## monoclinic Li4BiNiO6 (space group C2)
r2SCAN+U shifted to the HSE06 gap results
long-wavelength refractive index: 2.12
ε∞: 4.51
RI at 589 nm: 2.26
long-wavelength Δn: 0.214
Δn at 589 nm: 0.263
photon energy hν at the 1 per micron onset of direct absorption: 2.38 eV

## rhombohedral Li2AgVCl6 (space group R3)
r2SCAN+U shifted to the HSE06 gap results
long-wavelength refractive index: 1.89
ε∞: 3.56
RI at 589 nm: 1.95
long-wavelength Δn: 0.008
Δn at 589 nm: 0.015
photon energy hν at the 1 per micron onset of direct absorption: 2.67 eV

## triclinic Ac4Co3FeO12 (space group P-1)
r2SCAN+U shifted to the HSE06 gap results
long-wavelength refractive index: 2.60
ε∞: 6.74
RI at 589 nm: 3.09
long-wavelength Δn: 0.140
Δn at 589 nm: 0.411
photon energy hν at the 1 per micron onset of direct absorption: 2.31 eV

## PbB2O3F2 (space group P31m)
r2SCAN shifted to the HSE06 gap results
long-wavelength refractive index: 1.79
ε∞: 3.21
RI at 589 nm: 1.81
long-wavelength Δn: 0.020
Δn at 589 nm: 0.022
constringence: 52

## orthorhombic Li2AgPtF8 (space group Cmmm)
r2SCAN shifted to the HSE06 gap results
long-wavelength refractive index: 1.75
ε∞: 3.07
RI at 589 nm: 1.87
long-wavelength Δn: 0.312
Δn at 589 nm: 0.508
constringence: 4.4

## Na2YGaCl6 (space group R3)
r2SCAN+rVV10 shifted to the HSE06 gap results
long-wavelength refractive index: 1.77
ε∞: 3.13
RI at 589 nm: 1.81
long-wavelength Δn: 0.011
Δn at 589 nm: 0.010
constringence: 26

## monoclinic Fr2In2As2O (space group C2/m)
r2SCAN+rVV10 shifted to the HSE06 gap results
long-wavelength refractive index: 2.65
ε∞: 7.01
RI at 589 nm: 3.01
long-wavelength Δn: 0.399
Δn at 589 nm: 0.661
photon energy hν at the 1 per micron onset of direct absorption: 1.52 eV

## triclinic C13H16I2N4O (space group P-1)
r2SCAN+rVV10 shifted to the HSE06 gap results
long-wavelength refractive index: 1.88
ε∞: 3.53
RI at 589 nm: 1.98
long-wavelength Δn: 0.330
Δn at 589 nm: 0.369
constringence: 8.7

## orthorhombic CsTmSiS4 (space group P212121)
r2SCAN+rVV10 shifted to the HSE06 gap results
long-wavelength refractive index: 2.14
ε∞: 4.58
RI at 589 nm: 2.21
long-wavelength Δn: 0.065
Δn at 589 nm: 0.078
constringence: 22

## triclinic C15H11BrO2S (space group P-1)
r2SCAN+rVV10 shifted to the HSE06 gap results
long-wavelength refractive index: 1.90
ε∞: 3.62
RI at 589 nm: 1.99
long-wavelength Δn: 0.554
Δn at 589 nm: 0.692
constringence: 12

## trigonal TlSrCrCl6 (space group P-31c)
r2SCAN+U+rVV10 shifted to the HSE06 gap results
long-wavelength refractive index: 1.84
ε∞: 3.39
RI at 589 nm: 1.90
long-wavelength Δn: 0.017
Δn at 589 nm: 0.015
constringence: 17

## YBi3V4O16 (space group C222)
r2SCAN shifted to the HSE06 gap results
long-wavelength refractive index: 2.23
ε∞: 4.96
RI at 589 nm: 2.31
long-wavelength Δn: 0.224
Δn at 589 nm: 0.259
constringence: 19

## monoclinic PuP2IO8 (space group C2/m)
r2SCAN shifted to the HSE06 gap results
long-wavelength refractive index: 1.87
ε∞: 3.49
RI at 589 nm: 1.88
long-wavelength Δn: 0.477
Δn at 589 nm: 0.898
photon energy hν at the 1 per micron onset of direct absorption: 1.59 eV

## monoclinic C14H12O8SZn (space group P2/c)
r2SCAN+rVV10 shifted to the HSE06 gap results
long-wavelength refractive index: 1.79
ε∞: 3.20
RI at 589 nm: 1.84
long-wavelength Δn: 0.155
Δn at 589 nm: 0.168
constringence: 21

## tetragonal MgZrN2 (space group I41/amd)
r2SCAN shifted to the HSE06 gap results
long-wavelength refractive index: 2.71
ε∞: 7.36
RI at 589 nm: 2.93
long-wavelength Δn: 0.045
Δn at 589 nm: 0.089
photon energy hν at the 1 per micron onset of direct absorption: 2.62 eV

## trigonal MgCd5As2Cl6 (space group P-3m1)
r2SCAN+rVV10 shifted to the HSE06 gap results
long-wavelength refractive index: 2.15
ε∞: 4.61
RI at 589 nm: 2.26
long-wavelength Δn: 0.070
Δn at 589 nm: 0.075
constringence: 12

## rhombohedral K2CdZr3S8 (space group R3m)
r2SCAN+rVV10 shifted to the HSE06 gap results
long-wavelength refractive index: 2.41
ε∞: 5.82
RI at 589 nm: 2.81
long-wavelength Δn: 0.324
Δn at 589 nm: 0.693
photon energy hν at the 1 per micron onset of direct absorption: 2.20 eV

## Ra2YbAmO6 (space group Fm-3m)
r2SCAN shifted to the HSE06 gap results
long-wavelength refractive index: 2.08
ε∞: 4.32
RI at 589 nm: 2.14
constringence: 22
photon energy hν at the 1 per micron onset of direct absorption: 3.20 eV
computed onset energy in excess of the band gap Eg: 0.14 eV

## triclinic C18H16O4 (space group P-1)
r2SCAN+rVV10 shifted to the HSE06 gap results
long-wavelength refractive index: 1.77
ε∞: 3.13
RI at 589 nm: 1.83
long-wavelength Δn: 0.326
Δn at 589 nm: 0.376
constringence: 17

## monoclinic CaIn2F6 (space group C2/c)
r2SCAN shifted to the HSE06 gap results
long-wavelength refractive index: 1.73
ε∞: 3.00
RI at 589 nm: 1.78
long-wavelength Δn: 0.173
Δn at 589 nm: 0.230
constringence: 19

## Mg2(PO4)(OH)·3H2O (space group P21/c)
r2SCAN shifted to the HSE06 gap results
long-wavelength refractive index: 1.53
ε∞: 2.35
RI at 589 nm: 1.54
long-wavelength Δn: 0.027
Δn at 589 nm: 0.026
constringence: 86
experiment: refractive index 1.542 (kovdorskite, at 589 nm, single value given for monoclinic crystal)

## orthorhombic KBa2PaSe5 (space group Immm)
r2SCAN+rVV10 shifted to the HSE06 gap results
long-wavelength refractive index: 2.31
ε∞: 5.35
RI at 589 nm: 2.63
long-wavelength Δn: 0.105
Δn at 589 nm: 0.049
photon energy hν at the 1 per micron onset of direct absorption: 2.19 eV

## monoclinic LiLuCl4 (space group P2/c)
r2SCAN+rVV10 shifted to the HSE06 gap results
long-wavelength refractive index: 1.78
ε∞: 3.17
RI at 589 nm: 1.81
long-wavelength Δn: 0.024
Δn at 589 nm: 0.026
constringence: 43

## tetragonal LuOBr (space group P4/nmm)
r2SCAN+rVV10 shifted to the HSE06 gap results
long-wavelength refractive index: 2.01
ε∞: 4.05
RI at 589 nm: 2.05
long-wavelength Δn: 0.103
Δn at 589 nm: 0.111
constringence: 39